{"compound": "Li6Ti2VF18", "space_group": "P-3", "method": "PBE+U", "volume [Å³/atom]": 11.1}
{"compound": "platinum palladium nickel silicide (PtPd₂NiSi₄)", "space_group": "Pm, no. 6", "system": "(001) plane strained biaxially by +2%", "method": "MACE-MPA-0 (machine-learned potential)", "volume [Å³/atom]": 14.5}